DFT results

rVV10 run on TiSnSe4 [C2/m], +1.2% (100) biaxial strain finished: V/N = 25.2 Å3/atom
MACE-MPA-0+D3(BJ) (machine-learned potential) run on MgGeSb2O8 [C2/m] finished: V/N = 12.4 Å3/atom
GGA-PBEsol run on LaScO2Te [I4mm] finished: V/N = 18.7 Å3/atom
PET-MAD-S 1.6 (machine-learned potential) run on WTa [Fd-3m] finished: V/N = 16.8 Å3/atom
HSE run on CsRbBi2S4 [C2] finished: V/N = 36.8 Å3/atom
BEEF-vdW run on Ta2Mo3VC3 [P3m1] finished: V/N = 12.8 Å3/atom
GGA-PBEsol run on In3Al2P2Sb3 [R3m], +1.5% strain applied along the [1-100] axis finished: V/N = 28.7 Å3/atom
r²SCAN run on LiZrCu4 [F-43m] finished: V/N = 13.8 Å3/atom
r²SCAN+D3(BJ) run on HfSi4C5 [P3m1] finished: V/N = 11.3 Å3/atom
GGA-PBEsol run on Pt2NiAl3 [R3m], +1% (11-20) biaxial strain finished: V/N = 16.4 Å3/atom
r²SCAN run on strontium orthogermanate [P2_1/m], at 4 gigapascals finished: V/N = 14.8 Å3/atom
r²SCAN run on TlAlPAs [R3m] finished: V/N = 25.1 Å3/atom